[PBEsol (partly with r2SCAN force constants) + T-matrix and Boltzmann transport] diamond cubic Si, As_Si, BTE-RTA, T = 300 K, q = +1, n_def = 1e20 cm⁻³, carrier-phonon scattering not included (remark: the same calculation in r2SCAN missed its lab check on dopants that give free carriers): upper cutoff frequency for 50% of the cumulative phonon thermal conductivity = 1.6 THz, MFP at the 50% point of the phonon thermal conductivity accumulation function = 1300 nm
[HSE06] tetragonal (P42/nmc) HfO2 with Y on 6.25% of the cation sites, Gd on 6.25% of the cation sites and compensating vacancies on 3.12% of the O sites, stress-free, one quasi-random Hf28Y2Gd2O62 cell (remark: the same calculation in r2SCAN+rVV10 missed its lab check; the tetragonal cell is distorted, and is tetragonal only on average): direction-averaged clamped-strain static permittivity = 33.3, smallest principal static relative permittivity, strain-clamped = 28.3, intermediate principal static κ at fixed strain = 30.9, maximum principal static dielectric constant, strain-clamped = 40.8
[rev-vdW-DF2] the reaction Al(CH3CH(CH2)CH3)(acac)* → Al(CH3CH(CH2)CH3)* + acac* on Al/Ni-terminated NiAl(110), acac: acetylacetonate (remark: this method puts whole depositions too far uphill): ΔE of reaction with adsorbates at infinite separation = 0.93 eV
[rev-vdW-DF2//r2SCAN+rVV10] non-crystalline SiO₂ with 4.1 surface OH groups per square nanometer, reaction Ru(chd)(CO)3 → Ru(chd)(CO)2* + CO (Ru(chd)(CO)3 = tricarbonyl(1,3-cyclohexadiene)ruthenium) at a full inhibitor layer of (dimethylamino)trimethylsilane (bound by SiMe3(NMe2) + H* → SiC3H9* + C2H7N; 2.8 per nm²), less one molecule per cell,, surface cell area 1.45 nm² (remark: not checked against measurements; a product has no bond to the surface, and might desorb; one patch of a glass that a learned potential made; the slab has a lower form): reaction energy with the products still adsorbed, referenced to the separated reactants = 1.01 eV, reaction energy between isolated reactants and isolated products = 1.19 eV
[rev-vdW-DF2//PBE0-D3(BJ)] gas-phase reaction SiCl3F → SiCl2F + Cl: heat of reaction, ΔH, at 298 K = 447.2 kJ mol⁻¹
[BEEF-vdW on rev-vdW-DF2 geometries] clean tungsten (110) surface, ordered monolayer of the thiol C7H8S (R-SH → RS* + ½ H2, R = benzyl), 4.04 × 10¹⁴ molecules/cm², 2 per cell (remark: not checked against measurements): ΔE_rxn per molecule (vs uncoated surface + gas, negative if favourable) = -2.41 eV, work function of the surface without the monolayer = 5.07 eV
[r2SCAN with HSE06 band edges] polar orthorhombic HfO₂ [#29], As_O, Wyckoff position 4a, coordinated by 3 Hf and 1 O at 2.21 Å on average, most favourable growth limit, μ_As − μ_As(element) = -0.22 eV and μ_O − μ_O(element) = -4.64 eV (remark: an unsure finite-size correction; not checked against measurements): formation energy E_f of the defect with charge +5 for a Fermi level at the top of the valence band = -7.21 eV, formation energy E_f of the defect with charge +4 for a Fermi level at the top of the valence band = -4.53 eV
[r²SCAN] ordered Hf₀.₅Zr₀.₅O₂ [#7], Si_Hf–V_O pair, polar orthorhombic phase, alternating Hf/Zr (001) layers, charge state +2, O site coordinated by 2 Hf (2.04–2.14 Å) and 1 Zr (2.17 Å): Bader charge on a single Hf atom at 3.0 Å from the defect centre = 2.61 e, Bader charge on a single O atom at 3.0 Å from the defect centre = -1.31 e, Bader charge on a single O atom at 3.1 Å from the defect centre = -1.36 e, O Bader charge averaged over 2 atoms located 3.3 Å from the center of the defect = -1.30 e, O Bader charge averaged over 2 atoms located 3.4 Å from the center of the defect = -1.35 e, Bader charge on a single Zr atom at 3.7 Å from the defect centre = 2.69 e
[RPBE-D3//r2SCAN+rVV10] SiI₄ on clean Ge(100)-p(2×2) with buckled dimers, undissociated, 0.78 molecules/nm² (remark: the same calculation in r2SCAN+rVV10 missed its lab check; partly dissociated, with a bond stretched by over 18%; at best metastable, as a reacted form is lower in r2SCAN+rVV10): adsorption energy (negative if bound) = -1.51 eV
[r2SCAN with semicore states] amorphous In-Ga-Zn oxide (In:Ga:Zn = 1:3:6), O atom (bonded to 2 Ga and 1 Zn at 1.85 to 1.96 Å), defect-free, quenched sample 3 (remark: such values missed their lab check; a learned potential made the glass): ¹⁷O quadrupolar coupling constant C_Q = 5.23 MHz
[DD-PBE0 on r2SCAN+rVV10 geometries] rutile cell of 8 TiO₂ formula units with 1 Ti replaced with Mg and 1 O atom removed, epitaxial (110) film at a biaxial strain of 0%, most stable of the arrangements tested, Cm phase (remark: not checked against measurements; for one orientation of the dopants): calculated band gap = 3.65 eV
[r2SCAN on r2SCAN+rVV10 geometries] a vacancy of Li at the 180° domain wall on (11-20) in R3c LiTaO3, the Y wall, charge -1, defect at (0.25, 0.25, 0.25) of the non-polar parent's rhombohedral cell, one defect per 81 Å² of wall (remark: not checked against measurements; uncorrected for its images' field, which can attract the wall): defect–domain-wall binding energy (positive = attractive) = 0.063 eV, magnitude of the energy change of the defect from one domain to the other = 0.001 eV
[B2GP-PLYP-D3(BJ)//ωB97X-D3(BJ)] Cl-atom loss on electron ionization of gaseous IrF₃Cl (products: IrF₃⁺ + Cl + 2 e⁻) (remark: not checked against measurements; includes a large, rough spin-orbit shift; a ground state's spin is unsure): thermodynamic energy threshold E_thr at 0 K = 13.63 eV
[rev-vdW-DF2] Al(C₂H₅)₃F adsorbate on Al₃Ta(110), Al-terminated: net QTAIM charge on the adsorbate = -0.98 e, adsorption-induced work function change at a coverage of one adsorbate per 1.4 nm² = 0.38 eV, harmonic ν_max of the adsorbate = 3001 1/cm
[r²SCAN] a-InGaZnO₄ (low density, 5.24 g/cc), O atom (bonded to 2 In and 1 Ga; 2.93 Å from the defect) at an O vacancy holding one H (charge -1; as H on metal; the missing O was bonded to 2 Ga and 1 Zn; nearest metals Ga at 1.4 Å, Ga at 1.4 Å, Zn at 1.9 Å, Ga at 3.8 Å and In at 3.8 Å) (remark: such values missed their lab check; a learned potential made the glass; metals trap two of the electrons, and in HSE06 such forms are almost never as stable as charge +1): ¹⁷O quadrupolar coupling constant C_Q = 4.90 MHz, EFG tensor asymmetry = 0.58
[r²SCAN] Sigma-3 (771)/(113)[11̄0] asymmetric tilt grain boundary in face-centered cubic Rh: maximum interstitial hole radius (hole center to nearest nucleus) = 2.04 angstrom